- Co1 Sn2 (I4/mcm, tetragonal): r²SCAN, with independent particles k_film(365 nm) 3.89, 365 nm refractive index (RI) of the film 3.98
- chalcopyrite BeSnAs₂ (I4̄2d, tetragonal), temperature: 300: DFT-PBEsol phonon thermal conductivity κph in the best heat-conducting direction at 300 K (Boltzmann transport, PBEsol functional) 24.22 W/(m K), average lattice thermal conductivity of the isotopically pure crystal at 300 K (BTE, PBEsol) 24.22 W/(m K), 4ph share of the total scattering rate of heat-carrying phonons in a PBEsol phonon BTE calculation at 300 K 8.5 %, mean free path at which the normalised cumulative κph reaches 0.5 at 300 K in PBEsol BTE calculations 297.3 nm, κL along a at 300 K (PBEsol, phonon BTE) 24.22 W/(m K), lattice thermal conductivity along the b axis at 300 K from the Boltzmann transport equation with PBEsol 24.22 W/(m K)
- Ba2 Mo1 O6 Zn1 (Fm3̄m, cubic): DD-RSH-CAM with spin-orbit coupling computed DD-RSH-CAM direct–fundamental gap difference Eg,dir − Eg 0.06 eV
- Ag1 Cd2 Ga1 S2 Se2(313̄) surface (Cm, monoclinic): r²SCAN+rVV10 specific surface energy 0.43 J/m2
- As1 I1 Zn2 (I4̄2d, tetragonal): AMSET without the carriers' screening of phonons (r²SCAN's bands fitted to HSE06's, with spin-orbit coupling) relative contribution of polar optical phonons to hole scattering in the pure crystal at 900 K 92 %, best-to-worst-axis S²σ ratio at 900 K from AMSET, at the hole concentration that maximises the best-axis S²σ 1.1, doping-optimised p-type AMSET power factor along the most favourable axis at 900 K 8.9 μW/(cm K²), AMSET-predicted p-type electrical conductivity at a carrier density of 10¹⁹ cm⁻³ and T = 900 K 6 S/cm, hole mobility at p = 10¹⁹ cm⁻³ and 900 K (AMSET) 4 cm²/Vs
- Cl2 Pb3 S2 (C2/m, monoclinic): optB86b-vdW density 5.67 g cm⁻³, formation energy ΔEcp relative to the most competing phases 91 meV/atom
- PrGaTe2 (P21/m): DFT-r2SCAN E_f -1.16 eV/atom
- beta-MgMoO4 (C2/m): r²SCAN0 net magnetization 0.00 μB per atom
- Se3 Sn2 (Pnma, orthorhombic): perturbation theory (r²SCAN) electronic contribution to the dielectric constant as entered in AMSET 11.7
- AgGaTeS (Cc): DFT-HSE06 computed minimum direct energy gap 1.63 eV
- Ga1 O4 Ta1 (Pnc2, orthorhombic): an optimally tuned hybrid (PBE-based) tuned percentage of short-range HF exchange 24.1 %, spread Ω of the Wannier function used in the optimal tuning 1.08 Å²
- S5 Te1 Y4 (C2/m, monoclinic): DFT-r2SCAN density 3.86 g cm⁻³, formation energy ΔEcp relative to the most competing phases 125 meV/atom, energy of cohesion 5.52 eV/atom